First-principles data

the gas-phase reaction Si(CF3)4 → Si(CF3)3 + CF3 was studied in ωB97M(2)//PBE0-D3(BJ), where its reaction enthalpy for bond cleavage at 298 K equals 350.1 kJ mol⁻¹.
Within LAK on r2SCAN geometries, a Ga atom (neighbours O at 1.82, 1.85, 1.90 and 1.92 Å; nearest metal Zn at 2.82 Å; 4.59 Å from the defect) at an O vacancy holding one H (charge 0; as H on metal; the missing O was bonded to 4 Zn; nearest metals Zn at 1.9 Å, Zn at 1.9 Å, Zn at 1.9 Å, Zn at 2.7 Å and Zn at 2.9 Å) in a-Ga-Zn-O (cation ratio Ga:Zn = 1:5) (remark: not checked against measurements; a learned potential made the glass; it may ionize in a larger cell; the isotropic part lacks core polarization; this form is never the stable one in HSE06) is found to have an isotropic average Tr(A)/3 of the ⁶⁹Ga hyperfine tensor of 47.5 MHz, a smallest-magnitude principal component of the ⁶⁹Ga HFC tensor of 45.8 MHz, an intermediate-magnitude principal value of the ⁶⁹Ga hyperfine tensor of 46.0 MHz and a principal ⁶⁹Ga HFCC (largest in magnitude) of 50.5 MHz.